| Formula | System | Functional | Remark | Zn 2p XPS binding energy shift vs. the mean over Zn atoms in the defect-free film [eV] |
|---|---|---|---|---|
| amorphous ternary oxide containing indium and zinc in a mole ratio of 1 to 2 | Zn atom (neighbours O at 1.98, 2.01 and 2.02 Å; H at 1.63 Å; nearest metal Zn at 2.68 Å; 1.63 Å from the defect) at an O vacancy holding one H (charge +1; as H on metal; the missing O was bonded to 3 Zn; nearest metals Zn at 1.7 Å, Zn at 1.8 Å, Zn at 2.7 Å, Zn at 2.9 Å and Zn at 3.2 Å) | HSE06 ΔSCF on r2SCAN geometries | not checked against measurements; a learned potential made the glass; without the cell's charged background, about 0.2 eV higher per unit of positive charge | 0.73 |